{"formula": "Sc₃RuRh₂Ga₃ (10-10)", "sg": "P-62m", "case": "18.9 Å thick film", "xc": "r²SCAN", "work function Φ [eV]": 3.9}
{"formula": "Pd3Ge", "sg": "Pnma", "case": "(010) surface, 7.8 Å film", "xc": "r2SCAN+SOC", "work function Φ [eV]": 4.4}
{"formula": "Pd₈In (110)", "sg": "I4/mmm", "case": "5.9 Å thick film", "xc": "BEEF-vdW", "work function Φ [eV]": 5.2}
{"formula": "Cu₈Al (110)", "sg": "I4/mmm", "case": "10.8 Å thick film", "xc": "r²SCAN", "work function Φ [eV]": 4.4}